Computed values

DD-PBE0 on HSE06 geometries gives the F$_\text{O}$ defect in rutile titanium dioxide (charge 0, spin 1/2, about Cs symmetry, nucleus: Ti with 6 O at 1.88 to 2.01 Å, 2.84 Å from the atom with the most spin) (remark: hardly checked against measurements for such a metal; the orbital term is left out, and may be large) an axial ⁴⁷Ti hyperfine coupling b (A∥ = a + 2b) of -2.14 MHz. r²SCAN on HSE06 geometries predicts that the Ti$_\text{Zr}$ defect in baddeleyite (zirconia) (charge -2, spin 1, about C1 symmetry, nucleus: Ti with 7 O at 2.15 to 2.35 Å, part of the defect and with the most spin) (remark: transition-metal guests' couplings missed their lab check; the orbital term is left out, and may be large; in a test radical the isotropic part was over 25% off the all-electron value) has an axial ⁴⁷Ti hyperfine coupling b (A∥ = a + 2b) of -2.74 MHz. PBEsol on HSE06 geometries predicts that the Ti$_\text{Si}$-H$_\text{i}$ complex in beta-silicon nitride (charge -2, spin 1/2, about Cs symmetry, nucleus: Ti with 1 H at 1.78 Å and 4 N at 1.93 to 2.07 Å, part of the defect and with the most spin) (remark: transition-metal guests' couplings missed their lab check; the orbital term is left out, and may be large) has an axial ⁴⁷Ti hyperfine coupling b (A∥ = a + 2b) of 12.7 MHz. hybrid DFT (HSE06) predicts that the Ti$_\text{i}$ defect in m-hafnium oxide (charge +3, spin 1/2, about C1 symmetry, nucleus: Ti with 6 O at 1.89 to 2.67 Å and 2 Hf at 2.57 to 2.69 Å, part of the defect and with the most spin) (remark: transition-metal guests' couplings missed their lab check; the orbital term is left out, and may be large) has an axial ⁴⁷Ti hyperfine coupling b (A∥ = a + 2b) of 11.3 MHz. DD-PBE0 on HSE06 geometries predicts that the Ti$_\text{i}$ defect in 4H-silicon carbide (4H polytype, charge +2, spin 1, about C3v symmetry, nucleus: Ti with 6 C at 2.09 to 2.34 Å and 6 Si at 2.22 to 2.53 Å, part of the defect and with the most spin) (remark: transition-metal guests' couplings missed their lab check; the orbital term is left out, and may be large) has an axial ⁴⁷Ti hyperfine coupling b (A∥ = a + 2b) of 3.42 MHz. r²SCAN on HSE06 geometries predicts that Ti on Si's site in diamond cubic Si (Fd-3m) (charge -1, spin 1/2, about D2d symmetry, nucleus: Ti with 4 Si at 2.50 Å, part of the defect and with the most spin) (remark: transition-metal guests' couplings missed their lab check; sensitive to the k-mesh; the orbital term is left out, and may be large; in a test radical the isotropic part was over 25% off the all-electron value) has an axial ⁴⁷Ti hyperfine coupling b (A∥ = a + 2b) of 6.11 MHz. hybrid DFT (HSE06) predicts that the Ti$_\text{Hf}$ defect in ordered Hf$_{0.5}$Zr$_{0.5}$O$_2$ (No. 7) (polar orthorhombic phase, Hf and Zr in alternate (001) planes, charge -2, spin 1, about C1 symmetry, nucleus: Ti with 7 O at 2.15 to 2.41 Å, part of the defect and with the most spin) (remark: transition-metal guests' couplings missed their lab check; the orbital term is left out, and may be large) has an axial ⁴⁷Ti hyperfine coupling b (A∥ = a + 2b) of -1.89 MHz.